DFT results

DFT-HSE06 predicts that a substitutional W impurity at the Hf site in ordered Hf0.5Zr0.5O2 [Pc, monoclinic] (polar orthorhombic phase, Hf and Zr in alternate (001) planes, charge -2, spin 1, about C1 symmetry, nucleus: Hf with 7 O at 2.06 to 2.24 Å, 3.29 Å from the atom with the most spin) (remark: hardly checked against measurements for such a metal; this charge is never the stable one; the isotropic part lacks core polarization) has a principal ¹⁷⁷Hf hyperfine value (smallest in size) of 2.44 MHz, a principal ¹⁷⁷Hf hyperfine value (middle in size) of 2.88 MHz and a principal ¹⁷⁷Hf hyperfine value (largest in size) of 3.69 MHz.